Crystal & Symmetry & Case & Functional & Net magnetic moment [μB per atom] \\
\hline
cubic Co2ScTi(110) surface & No. 225 & 8.5 Å thick & PBEsol & 0.00 \\